a monoclinic Ni1 Pd1 Si2(001) slab [P21/m] (17.5 Å thick film) was studied in PBEsol, where its average nearest-neighbor distance equals 2.314 Å, its slab thickness between the outermost nuclei equals 16.34 Å and its smallest interatomic separation equals 2.264 Å.